Calculated properties

## rhombohedral HgZn₄Se₂Te₃ (space group R3m, #160)
DFT-HSE06 results
mass density: 5.976 g/cc
mean nearest-neighbour distance: 2.566 Å
a-axis lattice constant: 4.290 Å
lattice constant c: 52.45 Å
average distance from the Hg site to its 4 nearest neighbors: 2.699 Å

## trigonal Ru₂Al₇ (space group P3̄1m, #162)
DFT-r2SCAN results
mass density: 4.896 g/cc
mean nearest-neighbour distance: 2.631 Å
a-axis lattice constant: 4.855 Å
lattice constant c: 6.496 Å
average distance from the Ru site to its 12 nearest neighbors: 2.715 Å

## orthorhombic Ca₂PN₃ (space group Cmc2₁, #36)
DFT-r2SCAN results
mass density: 3.073 g/cc
mean nearest-neighbour distance: 1.883 Å
a-axis lattice constant: 10.84 Å
b-axis length: 6.146 Å
lattice constant c: 4.971 Å
average distance from the Ca site to its 4 nearest neighbors: 2.417 Å

## cubic MnFe₃ (space group Pm3̄m, #221)
DFT-r2SCAN results
remark: doubtful
mass density: 9.196 g/cc
mean nearest-neighbour distance: 2.422 Å
a-axis lattice constant: 3.425 Å
average distance d_avg from Fe to the 12 nearest atoms: 2.422 Å
average distance d_avg from Mn to the 12 nearest atoms: 2.422 Å

## monoclinic In₂C₃N₆ (space group C2/m, #12)
DFT-r2SCAN results
mass density: 4.557 g/cc
mean nearest-neighbour distance: 1.391 Å
a-axis lattice constant: 13.60 Å
b-axis length: 3.619 Å
lattice constant c: 5.178 Å
conventional unit-cell parameter β: 90.22 °

## tetragonal LiLaS₂ (space group I4₁/amd, #141)
DFT-HSE06 results
mass density: 3.666 g/cc
mean nearest-neighbour distance: 2.849 Å
a-axis lattice constant: 5.696 Å
lattice constant c: 11.72 Å
average distance from the La site to its 6 nearest neighbors: 2.858 Å

## tetragonal Cs₃TlCl₄ (space group I4/mmm, #139)
DFT-r2SCAN results
mass density: 3.817 g/cc
mean nearest-neighbour distance: 3.351 Å
a-axis lattice constant: 6.875 Å
lattice constant c: 13.71 Å
average distance d_avg from Cs to the 6 nearest atoms: 3.460 Å

## monoclinic selenium dioxide (SeO₂) (space group C2/c, #15)
rVV10 results
mass density: 3.933 g/cc
mean nearest-neighbour distance: 1.781 Å
a-axis lattice constant: 6.755 Å
b-axis length: 5.504 Å
lattice constant c: 5.118 Å
conventional unit-cell parameter β: 99.96 °
measured: SeO2 (downeyite, P42/mbc): density 4.15 g/cm³

## orthorhombic AuSi₂P₃ (space group Imm2, #44)
DFT-r2SCAN results
mass density: 5.012 g/cc
mean nearest-neighbour distance: 2.258 Å
a-axis lattice constant: 3.730 Å
b-axis length: 11.24 Å
lattice constant c: 5.468 Å
average distance from the Au site to its 4 nearest neighbors: 2.420 Å

## orthorhombic TaMoCuPt (space group Pmmm, #47)
DFT-PBEsol results
mass density: 15.08 g/cc
mean nearest-neighbour distance: 2.713 Å
a-axis lattice constant: 3.754 Å
b-axis length: 3.919 Å
lattice constant c: 4.009 Å
average distance from the Cu site to its 12 nearest neighbors: 2.754 Å

## tetragonal K₂PtF₄ (space group P4/mmm, #123)
DFT-r2SCAN results
mass density: 4.556 g/cc
mean nearest-neighbour distance: 2.212 Å
lattice constant c: 3.489 Å
F-site bond distance averaged over the first neighbor shell: 1.993 Å

## triclinic Mg₂Hg₄Te₃Se₃ (space group P1, #1)
DFT-HSE06 results
mass density: 6.453 g/cc
mean nearest-neighbour distance: 2.666 Å
a-axis lattice constant: 7.730 Å
b-axis length: 7.731 Å
lattice constant c: 7.736 Å
average distance d_avg from Te to the 4 nearest atoms: 2.805 Å

## cubic Rb₂LiYI₆ (space group Fm3̄m, #225)
DFT-HSE06 results
mass density: 3.998 g/cc
mean nearest-neighbour distance: 3.227 Å
a-axis lattice constant: 11.95 Å
average distance from the Rb site to its 12 nearest neighbors: 4.226 Å

## ZnCN2 (space group R-3m)
DFT-r2SCAN results
mass density: 4.118 g/cc
mean nearest-neighbour distance: 1.465 Å
a-axis lattice constant: 3.240 Å
lattice constant c: 14.03 Å
average distance from the Zn site to its 6 nearest neighbors: 2.175 Å

## hexagonal BaRh₃Ge₂ (space group P6/mmm, #191)
DFT-r2SCAN results
mass density: 8.954 g/cc
mean nearest-neighbour distance: 2.649 Å
a-axis lattice constant: 5.862 Å
lattice constant c: 3.685 Å
average distance from the Ge site to its 6 nearest neighbors: 2.502 Å

## rhombohedral CsKCl₂ (space group R3̄m, #166)
DFT-HSE06 results
mass density: 1.807 g/cc
mean nearest-neighbour distance: 3.012 Å
a-axis lattice constant: 5.241 Å
lattice constant c: 28.16 Å
average distance from the K site to its 2 nearest neighbors: 2.831 Å

## trigonal Pd₉InSb₂ (space group P3̄m1, #164)
DFT-r2SCAN results
mass density: 11.30 g/cc
mean nearest-neighbour distance: 2.825 Å
a-axis lattice constant: 5.675 Å
lattice constant c: 6.932 Å
average distance from the Pd site to its 12 nearest neighbors: 2.835 Å

## orthorhombic PdIn₃ (space group Cmcm, #63)
DFT-r2SCAN results
mass density: 7.761 g/cc
mean nearest-neighbour distance: 2.847 Å
a-axis lattice constant: 5.744 Å
lattice constant c: 4.737 Å
average distance from the In site to its 12 nearest neighbors: 3.281 Å

## tetragonal CuAgHgSnSe₄ (space group I4̄, #82)
DFT-r2SCAN results
mass density: 6.355 g/cc
mean nearest-neighbour distance: 2.493 Å
a-axis lattice constant: 6.009 Å
lattice constant c: 11.68 Å
average distance d_avg from Cu to the 4 nearest atoms: 2.403 Å
average distance d_avg from Ag to the 4 nearest atoms: 2.641 Å

## tetragonal TiMoNi (space group I4mm, #107)
DFT-r2SCAN results
mass density: 8.042 g/cc
mean nearest-neighbour distance: 2.630 Å
a-axis lattice constant: 2.645 Å
lattice constant c: 11.96 Å
average distance from the Mo site to its 14 nearest neighbors: 2.884 Å

## L12 MnPt₃ (space group Pm3̄m, #221), (110) biaxial strain, ε = -1.6%
DFT-r2SCAN results
mass density: 18.09 g/cc
mean nearest-neighbour distance: 2.720 Å
smallest first-neighbour distance of platinum: 2.720 Å
longest Pt–neighbour distance in the first coordination sphere: 2.808 Å
ε⊥ (normal to the (110) plane): 1.585 %

## CdPbBi2 (space group I-42d)
DFT-r2SCAN results
mass density: 7.686 g/cc
mean nearest-neighbour distance: 2.931 Å
a-axis lattice constant: 6.825 Å
lattice constant c: 13.68 Å
average distance d_avg from Pb to the 4 nearest atoms: 3.014 Å

## orthorhombic InGa₄P₅ (space group Imm2, #44)
DFT-r2SCAN results
mass density: 4.284 g/cc
mean nearest-neighbour distance: 2.376 Å
a-axis lattice constant: 3.913 Å
b-axis length: 19.61 Å
lattice constant c: 5.544 Å
average distance d_avg from P to the 4 nearest atoms: 2.401 Å

## monoclinic Sc₆Ni₂RuIr₃ (space group C2/m, #12)
DFT-r2SCAN results
mass density: 9.070 g/cc
mean nearest-neighbour distance: 2.754 Å
a-axis lattice constant: 8.996 Å
b-axis length: 6.428 Å
lattice constant c: 7.113 Å
conventional unit-cell parameter β: 108.6 °